DFT results

Formula; Case; Functional; Result
an isolated pair of neutral P and Xe atoms; lowest electronic state found; scalar-relativistic r2SCAN; "energy of the next electron configuration found above the lowest (0.7 Å apart) 0.06 eV; energy of the next electron configuration found above the lowest (0.8 Å apart) 0.29 eV; energy of the next electron configuration found above the lowest (0.9 Å apart) 0.58 eV; energy of the next electron configuration found above the lowest (1 Å apart) 0.01 eV; energy of the next electron configuration found above the lowest (2.4 Å apart) 0.51 eV; energy of the next electron configuration found above the lowest (2.6 Å apart) 0.24 eV"
isolated neutral S–Cu atom pair; lowest electronic state identified; scalar-relativistic r2SCAN; "energy of the next electron configuration found above the lowest (0.45 Å apart) 0.41 eV; energy of the next electron configuration found above the lowest (0.5 Å apart) 0.91 eV; energy of the next electron configuration found above the lowest (1 Å apart) 0.46 eV; energy of the next electron configuration found above the lowest (1.1 Å apart) 0.14 eV; energy of the next electron configuration found above the lowest (1.2 Å apart) 0.58 eV; energy of the next electron configuration found above the lowest (1.3 Å apart) 0.89 eV"
isolated neutral B–F atom pair; lowest electronic state identified; scalar-relativistic r2SCAN; "energy of the next electron configuration found above the lowest (0.3 Å apart) 0.36 eV; energy of the next electron configuration found above the lowest (0.35 Å apart) 0.44 eV; energy of the next electron configuration found above the lowest (0.4 Å apart) 0.91 eV"
isolated neutral Ca–Pd atom pair; lowest electronic state identified; scalar-relativistic r2SCAN; "energy of the next electron configuration found above the lowest (0.35 Å apart) 0.25 eV; energy of the next electron configuration found above the lowest (0.45 Å apart) 0.85 eV; energy of the next electron configuration found above the lowest (0.5 Å apart) 0.04 eV; energy of the next electron configuration found above the lowest (0.6 Å apart) 0.23 eV"